With PBEsol on r²SCAN geometries, we obtain for F on O's site (2.0 Å into the amorphous HfO2 from the electrode's outer plane; nearest its centre are F at 0.0 Å, Hf at 2.1 Å and Hf at 2.1 Å) in a stack of amorphous HfO2 between TiN(001) electrodes (remark: atoms' shifts narrowly missed their lab check; one small model of the interface; the stack has a lower, rebuilt form) a defect-induced initial-state ΔEB(Hf 4f) for one atom at a distance of 3.4 Å from the defect center of 0.12 eV and a defect-induced initial-state ΔEB(Ti 2p) for one atom at a distance of 3.5 Å from the defect center of -0.04 eV.